First-principles data

cubic ZrMnF6 (Fm-3m), +0.5% isotropic strain within the (001) plane by PBE0 → volume 17.7 Å³/atom
TaSiC2 (P63mc) by SCAN → energy of formation 0.03 eV/atom
AlZn2Ag (Pmmn) by PET-OMAD-S (machine-learned potential) → volume 15.1 Å³/atom
CuCoHf2 (Fm-3m) by DFT-PBEsol (remark: without LO-TO splitting) → top optical phonon 166 cm-1
CdAlGeN3 (P21) by hybrid DFT (HSE06) → energy of formation -0.51 eV/atom
ordered Ba0.5Sr0.5C2 (P-1) by optB88-vdW (remark: doubtful: it includes the strain energy of another functional's geometry) → energy of mixing from BaC2 and SrC2 in the C2/c structure 0.504 meV/atom
Zr4C2SbP (P-6m2) by DFT-PBEsol → lowest optical phonon at the zone centre (negative if imaginary) 85.98 cm⁻¹, resistivity from phonons at 300 K (in the basal plane) 55.48 μΩ cm, resistivity from phonons at 300 K (along c) 191.7 μΩ cm, electron-phonon coupling constant λ 0.837, electrons' mean free path at 300 K 2.975 nm
Cu3TaS2Te2 (Cmm2) by MS-PBEl → calculated band gap 1.32 eV
OsRbCsO2F4 (Cm) by DFT (r2SCAN) (remark: doubtful) → mean electron mass 4.46 m_e
TaCuAg2Te4 (P-42m) by r²SCANh → volume 31.1 Å³/atom
AlPt2Nb (P4/mmm) by SevenNet-0 (machine-learned potential) → elastic constant C11 198.0 GPa, elastic constant C12 233.2 GPa, elastic constant C13 167.1 GPa, elastic constant C33 221.0 GPa, elastic constant C44 62.00 GPa
γ-InSe (R3m) by HSE06+D3(BJ) → calculated smallest direct gap 1.149 eV; vs experiment: smallest direct gap = 1.35 eV (rhombohedral)
CaCs2H2F2 (I4/mmm), under 4 GPa pressure by hybrid DFT (HSE06) (remark: without LO-TO splitting) → top optical phonon 1075 cm-1
PtSrSb (P-6m2) by hybrid DFT (HSE06) (remark: doubtful: it includes the strain energy of another functional's geometry) → energy of formation -1.06 eV/atom
BiScO3 (R-3) by DFT-PBEsol → energy of formation -2.37 eV/atom
PdNb2 (Fmmm) by OFR2 → density of states within about 0.2 eV of the Fermi level 0.703 states/eV per atom, mean Fermi velocity 5.090 10⁵ m/s
Pd2GaSi (P4/mmm) by hybrid DFT (HSE06) (remark: doubtful: it includes the strain energy of another functional's geometry) → energy of formation -0.57 eV/atom
GaAlAs2 (P3m1), +1% biaxial strain in the (0001) plane by DFT (r2SCAN) (remark: without LO-TO splitting) → top optical phonon 356 cm-1
Sn2Ge3SiN8 (R3m), +0.75% uniaxial strain along [0001] by PET-OMat-S (machine-learned potential) → volume 11.1 Å³/atom
Zn5HgS6 (P3m1) by DFT-PBEsol (remark: doubtful) → static permittivity 10.7
ordered Ta0.5Nb0.5BiO5 (Amm2) by r²SCAN+D3(BJ) → energy of formation -1.70 eV/atom
Sr6GeO8 (Fm-3m) by DFT-PBEsol → static permittivity 15.6
SrClI (C2/m) by r²SCAN+rVV10 → volume 36.0 Å³/atom
BaLa2Zn2 (Cmmm) by hybrid DFT (HSE06) (remark: without LO-TO splitting) → top optical phonon 166 cm-1